Computed values

Q: What does HSE give for Ba3Sr3BiSb2Cl3 (Cm)?
A: The calculated band-gap energy is 1.62 eV.

Q: What does DFT-LDA give for a (110) thin film of W6Ag (~8 Å thick ({521} of the parent cubic lattice), outermost W replaced by Ta)?
A: The calculated band-gap energy is 0.00 eV.

Task: estimate the HSE result for MgSe (Cm).
Answer: calculated band-gap energy 3.64 eV
In the lab, MgSe (zincblende, F-43m) shows a band gap of 4.0 eV.

Q: What does HISS give for the (010) surface of PdAgS4 (P2/c) (7.7 Å film)?
A: The calculated band-gap energy is 0.00 eV.

Task: estimate the HISS result for a (010)-oriented Na5Cl4Br surface (C2/m) (6.0 Å slab).
Answer: calculated band-gap energy 5.56 eV

Task: estimate the GGA-PBEsol result for the (100) surface of CdHg2Zn2Se5 (I-4m2) (8.3 Å film).
Answer: calculated band-gap energy 0.94 eV

Task: estimate the mBEEF result for KSrRhH6 (F-43m).
Answer: calculated band-gap energy 3.80 eV

Task: estimate the N12-SX result for a (11-20)-oriented Cd3ZnS2Te2 surface (P3m1) (4.3 Å slab).
Answer: calculated band-gap energy 3.32 eV

Q: What does HSE give for the (11-20) surface of GaAlBi2 (R3m) (6.7 Å film) (remark: doubtful)?
A: The calculated band-gap energy is 0.23 eV.

Task: estimate the HSE result for a (101)-oriented Ti2RuNi2Al5 surface (P4/mmm) (8.6 Å slab).
Answer: calculated band-gap energy 0.00 eV

Q: What does GGA-PBEsol give for Nb6Mo5Mn (Immm)?
A: The calculated band-gap energy is 0.00 eV.

Task: estimate the GGA-PBEsol result for a (010)-oriented Sc3As2 surface (Pnma) (5.8 Å slab).
Answer: calculated band-gap energy 0.00 eV